Computed values

formula	case	method	remark	Fermi level above the monoclinic HfO₂ VBM at which charge states +2 and 0 have equal formation energy [eV]	Fermi level above the monoclinic HfO₂ VBM at which charge states 0 and -1 have equal formation energy [eV]
vacant O site near the interface of (001)-oriented monoclinic HfO₂ on amorphous SiO₂	within non-crystalline SiO₂, 0.6 Å from interface no. 1	hybrid DFT (HSE06)	one site in one model; this method missed its lab check	4.13	5.54